First-principles data

At the r²SCAN ΔSCF on r²SCAN+rVV10 geometries level, a B atom (bonded to 3 F, and to O of the surface) of intact adsorbed BF3 on Ru(0001), with a quarter layer of O in hcp hollows (2×2) (coverage 0.99 per nm²) (remark: not checked against measurements) shows a B 1s BE shift from B with 3 bonded F neighbors in BF3 vapor (WF of the adsorbate-free surface added) of -4.48 eV, a B 1s BE shift due to initial-state effects, relative to B with bonds to 3 F in BF3 vapor, with the adsorbate-free surface's WF added of -1.01 eV and a core-hole screening part of ΔEB(B 1s) relative to B coordinated by 3 F in BF3(g), with the adsorbate-free work function Φ added of -3.47 eV.
At the LAK on r²SCAN geometries level, an O atom (bonded to 1 In, 1 Ga and 1 Zn; 3.00 Å from the defect) at an O vacancy (charge +2; the missing O was bonded to 1 In, 1 Ga and 1 Zn; nearest metals Zn at 2.2 Å, Ga at 3.0 Å, Zn at 3.4 Å, In at 3.4 Å and Zn at 3.4 Å) in a-InGaZnO4 at a low density of 5.24 g/cm³ (remark: such values missed their lab check; a learned potential made the glass; the structure isn't a minimum in HSE06; includes a lasting rearrangement of the glass) shows a ¹⁷O quadrupolar coupling constant C_Q of 5.79 MHz.
At the r²SCAN+rVV10 level, one Kr atom in bond-switching model of amorphous SiO2 at normal density (at one cell's bottleneck, in a ring of 8 Si and 8 O atoms, centred 2.04 Å from the nearest atom of the undisturbed glass, closest contact Kr to O 2.70 Å) (remark: the glass is a bond-switching model) shows a jump length across the barrier of 6.1 Å, a maximum displacement of any glass atom between the initial and final states of the hop of 0.1 Å, a diffusion barrier of that individual hop from its less stable site, with coarser settings of 1.89 eV and an activation energy for that single hop out of the deeper well (coarser computational settings) of 1.91 eV.
According to hybrid DFT (HSE06), Pb at the Hf position (Pb(Hf)) in monoclinic HfO2 (in its lowest form at each charge) (remark: not checked against measurements) has a ΔE_form at ε_vol = -1.5% (hydrostatic), q = -2, EF at VBM of 331 meV, a ΔE_form at ε_vol = +1.5% (hydrostatic), q = -2, EF at VBM of -325 meV, a formation enthalpy change of the defect in charge state -2 with -2% equibiaxial strain in the (001) plane, Fermi energy at the valence-band edge of 716 meV, a formation enthalpy change of the defect in charge state -2 with +2% equibiaxial strain in the (001) plane, Fermi energy at the valence-band edge of -677 meV, a ΔEf (q = -2, EF = E_VBM) at -1% strain under uniaxial stress along [100] of 168 meV and a ΔEf (q = -2, EF = E_VBM) at +1% strain under uniaxial stress along [100] of -177 meV.